a-HfO2 on a-In2O3, Hf atom (bonded to 5 O at 2.01 to 2.19 Å and 1 F at 2.11 Å; bonded to the added F; 5.7 Å into the amorphous HfO2 from the other interface) at an O vacancy with added F (charge +1; 5.5 Å into the amorphous HfO2 from the interface) in a stack by HSE06 (remark: one small model of the interface) => ground-state intrinsic atomic orbital charge q_IAO of Hf 1.63 e
a-HfO2 on a-SiO2, Hf atom (bonded to 6 O at 2.01 to 2.22 Å; 4.2 Å from the defect's centre; 1.5 Å into the amorphous HfO2 from the interface) at interstitial O (charge -2; 0.3 Å into the amorphous SiO2 from the interface) in a stack by HSE06 (remark: one small model of the interface; includes a wider rearrangement of the stack; atoms move off their sites) => ground-state intrinsic atomic orbital charge q_IAO of Hf 1.59 e